First-principles data

Si dangling bond (backed by three O) with added OH near the interface of SiO2 on Si0.75Ge0.25(001) strained to Si, 3.6 Å into the amorphous SiO2 from interface 2 by HISS (remark: one site in one model; the site was built around H, so may be tight; a lower structure may be missing; not checked against measurements) => BE relative to a free OH radical (positive = bound), charge state 0 initial and final 5.98 eV, E_b (positive = bound) vs. free OH radical, E_F = E_VBM of Si0.75Ge0.25 5.97 eV, binding energy (positive if bound) relative to a free OH radical, Fermi level at mid-gap of Si0.75Ge0.25 5.98 eV, binding energy (positive if bound) relative to a free OH radical, Fermi level at the CBM of Si0.75Ge0.25 5.98 eV